Calculated properties

Task: estimate the rev-vdW-DF2 result for GeI3 (R-3) ((10-10) plane strained biaxially by -3%).
Answer: energy relative to the unstrained structure 4.831 meV atom⁻¹ and direction-averaged in-plane stress σip (positive for tension) -0.642 GPa

Task: estimate the PBEsol result for In4BNP4 (R3m) (-2.4% [0001] uniaxial strain).
Answer: energy relative to the unstrained structure 5.861 meV atom⁻¹ and uniaxial stress σ (positive in tension) -3.738 GPa

Q: What does SG4 give for InGaPSb (P2221) ((001) plane strained biaxially by +3%)?
A: The energy relative to the unstrained structure is 11.63 meV atom⁻¹ and the direction-averaged in-plane stress σip (positive for tension) is 2.287 GPa.

Task: estimate the PET-MAD-S 1.6 (machine-learned potential) result for Ti2Sn (P63/mmc) (+1.5% uniaxial strain along [11-20]).
Answer: energy relative to the unstrained structure 1.952 meV atom⁻¹ and uniaxial stress σ (positive in tension) 2.268 GPa

Task: estimate the MACE-MPA-0 (machine-learned potential) result for Ta3Ru (P4/mmm) (+0.75% biaxial strain in the (001) plane).
Answer: energy relative to the unstrained structure 2.617 meV atom⁻¹ and direction-averaged in-plane stress σip (positive for tension) 3.267 GPa

Task: estimate the SevenNet-l3i5 (machine-learned potential) result for Sr2Ta2O7 (Cmc21) (+3% biaxial strain in the (001) plane) (remark: doubtful).
Answer: energy relative to the unstrained structure 21.08 meV atom⁻¹ and direction-averaged in-plane stress σip (positive for tension) 7.555 GPa

Task: estimate the r2SCAN result for Ba2TlNbO6 (R-3) (+0.8% [0001] uniaxial strain).
Answer: energy relative to the unstrained structure 0.472 meV atom⁻¹ and uniaxial stress σ (positive in tension) 1.280 GPa

Q: What does r2SCAN give for TaV5Rh2 (P-4m2) ((001) plane strained biaxially by -1%)?
A: The energy relative to the unstrained structure is 4.632 meV atom⁻¹ and the direction-averaged in-plane stress σip (positive for tension) is -5.153 GPa.

Q: What does CHGNet 0.3.0 (machine-learned potential) give for VFe5S8 (Pm) ((001) plane strained biaxially by -0.8%)?
A: The energy relative to the unstrained structure is 0.481 meV atom⁻¹ and the direction-averaged in-plane stress σip (positive for tension) is -0.555 GPa.

Q: What does SevenNet-0 (machine-learned potential) give for CaN6 (Fddd) ((100) plane strained biaxially by -3.6%)?
A: The energy relative to the unstrained structure is 7.270 meV atom⁻¹ and the direction-averaged in-plane stress σip (positive for tension) is -2.379 GPa.

Q: What does rev-vdW-DF2 give for Sn4Se3SC4N4F4 (Pm) ((001) plane strained biaxially by +0.75%)?
A: The energy relative to the unstrained structure is 0.191 meV atom⁻¹ and the direction-averaged in-plane stress σip (positive for tension) is 0.272 GPa.

Q: What does r2SCAN-L give for CaAuSb (P63mc) (+0.8% biaxial strain in the (10-10) plane)?
A: The energy relative to the unstrained structure is 0.700 meV atom⁻¹ and the direction-averaged in-plane stress σip (positive for tension) is 0.579 GPa.

Task: estimate the PET-OMat-S (machine-learned potential) result for Fe10CoPd (C2/m) (+2% [010] uniaxial strain).
Answer: energy relative to the unstrained structure 1.670 meV atom⁻¹ and uniaxial stress σ (positive in tension) 2.216 GPa

Task: estimate the PBEsol result for BaSrPbF6 (Imm2) (+1% [100] uniaxial strain).
Answer: energy relative to the unstrained structure 0.222 meV atom⁻¹ and uniaxial stress σ (positive in tension) 0.703 GPa

Task: estimate the LDA result for chalcopyrite CuGaS2 (I-42d) ((110) plane strained biaxially by -3.6%).
Answer: energy relative to the unstrained structure 25.09 meV atom⁻¹ and direction-averaged in-plane stress σip (positive for tension) -6.257 GPa

Task: estimate the SevenNet-l3i5 (machine-learned potential) result for ordered Zr0.5Ti0.5O2 (Pmmm) (+2.4% axial strain along [010] at fixed cross-section).
Answer: energy relative to the unstrained structure 8.591 meV atom⁻¹ and uniaxial stress σ (positive in tension) 9.165 GPa